First-principles data

Calculations on In$_{5}$As$_{2}$Sb$_{3}$(100) surface in Imm2 (d$_{slab}$ = 9.0 Å) with HSE yield an ionization energy of 5.07 eV.
Calculations on the (010) surface of Tl2Cu2HfS4 in C2/m (3.7 Å film) with HSE yield an ionization energy of 5.77 eV.
With TM, we obtain for Au$_{2}$RbPSe$_{4}$(100) surface in I222 (d$_{slab}$ = 12.8 Å) an ionization energy of 4.90 eV.
Calculations on GaCrAg$_{2}$F$_{8}$(010) surface in Cmmm (d$_{slab}$ = 11.4 Å) with r²SCAN+rVV10 yield an ionization energy of 6.82 eV.
With HSE12, we obtain for Zn$_{2}$CdSTe$_{2}$(11$\bar{2}$0) surface in P3m1 (d$_{slab}$ = 4.2 Å) an ionization energy of 6.30 eV.
Calculations on NbTl$_{2}$CsTe$_{4}$(100) surface in I$\bar{4}$2m (d$_{slab}$ = 20.5 Å) with optB88-vdW yield an ionization energy of 5.21 eV.
With r²SCAN, we obtain for Al$_{5}$P$_{4}$Sb(010) surface in Cm (d$_{slab}$ = 7.9 Å) an ionization energy of 5.72 eV.
Calculations on ZnMg$_{3}$O$_{4}$(010) surface in Cm (d$_{slab}$ = 4.9 Å) with HSE yield an ionization energy of 6.42 eV.
With DFT-LDA, we obtain for a free-standing 2D crystal of GaSF in Pnnm (2 ML) an ionization energy of 8.70 eV.
Calculations on a free-standing 2D crystal of LuOBr (lutetium oxide bromide) with r²SCAN yield an ionization energy of 7.46 eV.
Calculations on the (010) surface plane of CuInS$_{2}$ (copper indium disulfide) in Pna2$_{1}$ (d$_{slab}$ = 11.6 Å) with r²SCAN+D3(BJ) yield an ionization energy of 5.19 eV. As measured, CuInS2 (I-42d) has an ionisation energy of 5.05 eV.
Calculations on Pb$_{4}$Se$_{3}$Te(100) surface in Imm2 (d$_{slab}$ = 15.5 Å) with r²SCAN yield an ionization energy of 4.55 eV.